{"formula": "Ti at the (11-21)[1-100] symmetric tilt grain boundary in hcp Ru", "case": "substituting on the most open Ru site, one solute atom per 0.84 nm²", "xc": "r2SCAN", "remark": "this method missed its lab check", "segregation energy relative to a substitutional site in bulk Ru (negative = favorable segregation) [eV]": -0.43}